Simulation summary

- F3P [Ama2], (100)-plane biaxial strain: +1.5%, cell clamped out of plane: HSE06+D3 theoretical lowest direct band-gap energy E_dir 7.525 eV, harmonic average of the effective mass of holes over crystal directions 4.809 mₑ, strain energy -0.621 meV atom⁻¹, half-trace of the in-plane stress tensor (compression negative) 0.216 GPa
- AlGa2N2Sb [P6_3mc], at 1 GPa: HSE06+D3(BJ) (remark: doubtful) mean density of states in a window of roughly ±0.4 eV centred on EF 0.135 states/eV per atom
- intermetallic CoPt5 [C2/m], at 16 GPa: MACE-MPA-0 (machine-learned potential) volume per atom 14.2 Å³/atom
- intermetallic HfCuPb [Pnma], (100) plane strained biaxially by +2%: r²SCAN longest Hf–X distance (X = first-shell neighbor) 3.434 Å, lattice strain perpendicular to the (100) planes -1.667 %
- Ta3NbRu3Co [Amm2], +3% shear strain between [100] and [001]: r²SCAN average nearest-neighbor distance ⟨dNN⟩ 2.593 Å, shortest bond length from Ta to its first coordination sphere 2.494 Å, longest Ta–X distance (X = first-shell neighbor) 3.188 Å
- Al6As7B [R3m], lattice fixed to that of Al6BP7: r²SCAN conduction-band effective mass 0.17 mₑ
- Ag2HfO6S [Fm-3m]: GW (G0W0@HSE06) theoretical bandgap energy 3.86 eV
- PtReS2Se2 [Pm]: rev-vdW-DF2 ⟨d⟩ from the Re site to its 6 NNs 2.463 Å
- C4HfSi3 [P-43m], Imm2-ordered, unlike-pair fraction 50%: HSE median optical excitation energy 6.764 eV, configurational energy (Amm2 ordering taken as zero) -0.934 meV atom⁻¹
- Hg2Zn4SeTe5 [P3m1]: HSEsol theoretical bandgap energy 0.42 eV
- Fe6CoSi [P4/mmm]: OFR2 net magnetization 1.83 μ_B/atom
- manganese chromium silicide (MnCrSi2) [P2_1]: r²SCAN ⟨d⟩ from the Cr site to its 13 NNs 2.612 Å
- Mg4Hg3S6Se [R3m]: HSE theoretical bandgap energy 1.52 eV
- tetragonal Ge3Nb5: HSE12s theoretical bandgap energy 0.00 eV [measured: band gap = 0 eV (a metal, no gap)]
- cesium vanadium bromide (CsVBr6) [F-43m]: HSE (remark: doubtful: it includes the strain energy of another functional's geometry) E_f -1.08 eV/atom
- Al2Ba3GaIr3Sr3 [Cm]: HSE theoretical bandgap energy 0.00 eV